Calculated properties

r2SCAN+SOC gives the Ag-Al compound AgAl5 (Pmmm, no. 47) (remark: doubtful) an average DOS within approximately ±0.2 eV of the Fermi level of 0.311 states/eV per atom.
r2SCAN predicts that ScSi (scandium monosilicide) (Cmcm, no. 63) (constrained to the YSi lattice) has an average DOS within approximately ±0.2 eV of the Fermi level of 0.567 states/eV per atom and a ⟨v_F⟩ of 4.019 10⁵ m/s.
LDA gives MoPdNi2Ge2 (molybdenum palladium nickel germanide) (P4mm, no. 99) an average DOS within approximately ±0.2 eV of the Fermi level of 0.843 states/eV per atom.
HSE06 gives V2Ti2GeSi (P4mm, no. 99) an average DOS within approximately ±0.2 eV of the Fermi level of 0.400 states/eV per atom.
OFR2 gives Fe2AlSi2 (iron aluminum silicide) (P-3m1, no. 164) an average DOS within approximately ±0.2 eV of the Fermi level of 0.889 states/eV per atom.
v2-sregTM predicts that the Y-Ir-Cu compound Y2Ir2Cu (Immm, no. 71) has an average DOS within approximately ±0.2 eV of the Fermi level of 0.601 states/eV per atom.
In the lab, unstrained PtFe3 (ordered fcc, Pm-3m) shows an ordered moment of 2.7 μB (for Fe). PBEsol gives L12 PtFe3 (Pm-3m, no. 221) (-1.5% (111) biaxial strain) an average DOS within approximately ±0.2 eV of the Fermi level of 1.244 states/eV per atom, a ⟨v_F⟩ of 2.991 10⁵ m/s, a spin polarisation in the vicinity of the Fermi level of -21.27 %, a highest spin moment of any atom of 2.535 μ_B, an energy difference ΔE with respect to the unstrained lattice of 6.142 meV per atom and a direction-averaged in-plane stress σ_ip (positive for tension) of -5.618 GPa.
r2SCAN-L predicts that TiAu4 (I4/m) (-0.75% uniaxial strain along [100]) has an average DOS within approximately ±0.2 eV of the Fermi level of 0.725 states/eV per atom, an energy difference ΔE with respect to the unstrained lattice of 0.215 meV per atom and a uniaxial stress (+ tensile, − compressive) of -0.535 GPa.
LDA gives PdAgC2 (P63/mmc) (on the lattice of PdAgO2) an average DOS within approximately ±0.2 eV of the Fermi level of 0.860 states/eV per atom.
SOGGA predicts that TiMoGe2Si2 (Amm2) (-2% uniaxial strain along [001]) has an average DOS within approximately ±0.2 eV of the Fermi level of 0.409 states/eV per atom, an energy difference ΔE with respect to the unstrained lattice of 6.357 meV per atom and a uniaxial stress (+ tensile, − compressive) of -7.120 GPa.
PBEsol gives Zr3S2Se3Te (P3m1) an average DOS within approximately ±0.2 eV of the Fermi level of 0.201 states/eV per atom.
WC gives the Ni-In-Sn compound Ni3InSn2 (P6/mmm, no. 191) (-3% (0001) biaxial strain) an average DOS within approximately ±0.2 eV of the Fermi level of 0.391 states/eV per atom.
rVV10 gives NbSi2 (niobium disilicide) (Cmcm, no. 63) (+1.2% (001) biaxial strain) an average DOS within approximately ±0.2 eV of the Fermi level of 0.443 states/eV per atom, an energy difference ΔE with respect to the unstrained lattice of 3.596 meV per atom and a direction-averaged in-plane stress σ_ip (positive for tension) of 3.069 GPa.
LDA predicts that Si3C (Imm2) has an average DOS within approximately ±0.2 eV of the Fermi level of 0.124 states/eV per atom.
HSE06 gives Sc3Sb2Se (P-3m1) (remark: doubtful: the k-mesh, or the interpolation on it, may be too coarse) an average DOS within approximately ±0.2 eV of the Fermi level of 0.294 states/eV per atom.
r2SCAN predicts that the Ag-Au-In compound AgAu2In (P4/mmm, no. 123) has an average DOS within approximately ±0.2 eV of the Fermi level of 0.245 states/eV per atom, a ⟨v_F⟩ of 12.75 10⁵ m/s, an isotropic shear modulus μ (Hill approximation) of 15.18 GPa, a Hill Young's modulus E_H of 43.58 GPa, an elastic constant C11 of 145.0 GPa and an elastic constant C12 of 77.46 GPa.